First-principles data

Task: estimate the HSE06+D3 result for PdSe$_{2}$Br$_{6}$ (space group P$\bar{1}$, No. 2) (at 4 gigapascals).
Answer: atomic volume 26 Å³/atom

Task: estimate the HSE result for Ta$_{2}$CoRu$_{5}$ (space group I4/mmm, No. 139) (at 1.5 gigapascals).
Answer: atomic volume 14 Å³/atom